Computed values

Crystal  Symmetry  Case  Method  Remark  Result
Mn3P  Cmcm  (001) surface, 6.9 Å film  DFT-HSE06  not the ground state  density of states within about 0.2 eV of the Fermi level 0.461 states/eV per atom; spin polarisation near the Fermi level -16.59 %; largest spin moment on one atom 4.201 μB
CdGeN2  I-42d  (110) surface, 5.2 Å film  r2SCAN+D3(BJ)  -  electron affinity 4.34 eV
In$_{2}$ZrF$_{6}$  C2/m, No. 12  (0 1 0) facet, film thickness 15.5 Å  DFT-r2SCAN  -  surface energy 0.15 J/m2
Cu$_{2}$Al$_{3}$  P-3m1, No. 164  point defect $\mathrm{Li_{Cu}}$, substitution level 1/12  PET-OMat-S (machine-learned potential)  -  substitution energy 0.52 eV
La$_{2}$W$_{3}$O$_{12}$ (lanthanum(III) tungstate)  C2/c, No. 15  point defect $\mathrm{Cu_{W}}$ (4-fold site), substitution level 1/6  DFT-r2SCAN  -  computed widest gap near the Fermi level 1.349 eV; computed gap between filled and empty levels 1.349 eV
Ba$_{3}$Si$_{2}$As$_{4}$  C2/c, No. 15  -  HISS  -  computed widest gap near the Fermi level 1.525 eV; computed gap between filled and empty levels 1.525 eV
Ti$_{3}$AuH$_{3}$  Pm-3n, No. 223  point defect $\mathrm{Mo_{Ti}}$, substitution level 1/12  DFT-r2SCAN  -  substitution energy 1.30 eV
Tl$_{5}$Br$_{4}$I  C2/m, No. 12  (1 0 0) facet, film thickness 6.8 Å  MACE-MPA-0 (machine-learned potential)  -  surface energy 0.17 J/m2
delafossite AgInO2  R-3m  Rh substituting for Ag, 1 in 7  BLYP  doubtful: it includes the strain energy of another functional's geometry  substitution energy 1.48 eV
Ta$_{2}$NbWC$_{2}$  P3m1, No. 156  (11-20) facet, film thickness 6.2 Å  DFT-r2SCAN  -  density of states within about 0.2 eV of the Fermi level 0.696 states/eV per atom
NaLi$_{2}$AsO$_{4}$  Pmn2$_{1}$, No. 31  point defect $\mathrm{Pt_{Li}}$, Pt doping level: 25%  DFT-r2SCAN  -  lattice constant a 7.166 Å; lattice constant b 5.146 Å; lattice constant c 5.279 Å; mean distance from the doped site to its 4 nearest neighbours 2.321 Å; change in volume per atom 6.849 %
La$_{3}$In$_{2}$Ge  -  film with its surfaces parallel to the (10-10) planes, around 9 Å in thickness, indices relative to the ordered structure's axes, outermost In exchanged for Ga  MS-PBEl  -  work function 2.65 eV